Calculated properties

Compound, Symmetry, Functional, Result, expt.
NiGaB2O6, P-1, r²SCAN+U, energy above hull 60 meV/atom; density 4.81 g/cm³, -
AlAsS4, I-4, r²SCAN+rVV10 shifted to the HSE06 gap, refractive index at 589 nm (across c) 2.47; refractive index at 589 nm (along c) 2.41, -
SnMg2LaN, P4/mmm, r2SCAN, resistivity times mean free path along worst axis 257 ×10⁻¹⁶ Ω m², -
In8PtCa2, P4/mmm, r2SCAN, volume 24.4 Å³ per atom, -
In6Ir5La7Ge3, P-6, r2SCAN, calculated band gap with spin-orbit coupling 0.00 eV, -
Ga2Se3, C2/m, HSE06, calculated band gap 1.97 eV, Ga2Se3 (phase not stated): band gap 1.98 eV
SrCaSn6, R-3m, r2SCAN, colour CIELAB (L*) 88; colour CIELAB (a*) 0.00; colour CIELAB (b*) 1; colour CIELAB (C*) 1, -
AlGaScY, F-43m, r2SCAN, interband ε2 (3 eV) 17; interband ε2 (5 eV) 7.9, -